Ba3Zr2O9 [Immm]; r2SCAN+rVV10; calculated bandgap: 2.9 eV